DFT (PBEsol) gives a Ga_In⁰ center (site 2 of 4) in a sheet of Ga2In4Se5S (36-atom host supercell) a calculated width of the largest electronic gap close to EF of 1.671 eV and a calculated energy separation between the highest filled and lowest empty states of 1.671 eV.

DFT (PBE) predicts that a (001) slab of B1 AlAs (thickness t = 7.9 Å) has an E_vac − EF of 4.72 eV.

rSCAN gives C substituting for N (site 3 of 3) in Hf4TiN5 (R-3m) (20% C) an average DOS within approximately ±0.4 eV of the Fermi level of 0.292 states/eV per atom.

GFN1-xTB (tight binding) gives W3MoSe8 (Pmm2) a calculated width of the largest electronic gap close to EF of 1.204 eV and a calculated energy separation between the highest filled and lowest empty states of 1.204 eV.

PET-OMat-S (machine-learned potential) predicts that a two-dimensional structure of MoZrW2Se8 has a mean in-plane stiffness (2D Young's modulus) of 72.03 N/m and a mixing energy relative to isostructural WMoSe4 and WZrSe4 sheets of 3.015 meV per atom.

DFT (PBEsol) predicts that a Pt_Ni center in ZnNiCaP2 (I-4m2) (1/5 substitution) has a unit cell dimension a of 3.884 Å, a unit cell dimension c of 10.43 Å, a mean dopant-site bond length (CN = 4) of 2.511 Å and a per-atom volume change ΔV/V0 of 1.561 %.

PET-OMat-S (machine-learned potential) predicts that B2 RuSc has a Hill shear modulus of 44.43 GPa, an E_Hill of 120.3 GPa, a c11 of 214.4 GPa, a c12 of 98.12 GPa, a c44 of 37.07 GPa and a Hill-averaged Poisson ratio of 0.354. As measured, it has a Young's modulus of 155 GPa (B2).

DFT (PBE) predicts that a (100) slab of alpha-Pt2Si (thickness t = 9.8 Å) has an average DOS within approximately ±0.2 eV of the Fermi level of 0.420 states/eV per atom.

DFT (PBE) gives the (110) surface of L10 PtZn (P4/mmm) (6.1 Å film) an average DOS within approximately ±0.2 eV of the Fermi level of 0.387 states/eV per atom.

r²SCAN+D3(BJ)-ATM predicts that a Bi_Se center (site 2 of 4) in ordered PtS0.4Se1.6 (P-3m1) (1/32 substitution) (remark: doubtful: it relaxed to a cell whose proportions differ from the given one's by over 8%) has an average DOS within approximately ±0.4 eV of the Fermi level of 0.166 states/eV per atom.

MACE-MPA-0 (machine-learned potential) gives L21 ZnCo2Ge a cell volume per atom of 11.9 Å^3/atom.

DFT (PBE) gives ordered WGe0.5Si1.5 (Amm2) a unit cell dimension a of 4.606 Å, a unit-cell edge length b of 4.610 Å, a unit cell dimension c of 7.971 Å, a crystallographic density Dx of 10.29 g/cm^3, a ⟨dNN⟩ of 2.627 Å and a minimum interatomic distance of 2.604 Å.